Simulation summary

Ru₄Ba₄AsP₃ (I4mm) by r2SCAN meta-GGA -> formation energy from the elements -0.93 eV per atom
PdCr₂Te₆, sheet by HSE06 hybrid DFT (remark: doubtful: the moment doesn't fit the electron count, so bands are partly filled on this k-mesh) -> calculated E_gap (HOMO-LUMO) 0.000 eV, largest on-site spin moment 3.269 μB
PtPd₃Se₈ (R3̄) by MACE-MPA-0 (machine-learned potential) -> formation energy from the elements -0.27 eV per atom
Sn₃GeC₄ (Cm) by r2SCAN meta-GGA -> N(E) within ~0.4 eV of E_F 0.041 states/eV per atom, energy of mixing ΔE_mix (reference states: GeC and SnC, both in space group Cmmm) 25.73 meV per atom